First-principles data

| formula | system | functional | height of H above the clean surface's top atoms [Å] | displacement of H from the lattice site [Å] | distance from H to the nearest Ta [Å] | distance from H to the nearest Al [Å] | Bader charge of H [e] | largest displacement of a host atom [Å] |
|---|---|---|---|---|---|---|---|---|
| hydrogen incorporated at one Al lattice site 5.3 Å beneath the Al3Ta(110) surface (Al-terminated) | H sits at the side of the vacancy, whose formation is included | rev-vdW-DF2 | -6.16 | 1.21 | 1.84 | 2.10 | -0.61 | 0.24 |